Within r2SCAN meta-GGA, ErYMgS4 (Imma) (remark: 4f levels left out) is found to have an energy above hull of 5 meV/atom and a density of 3.98 g/cm³.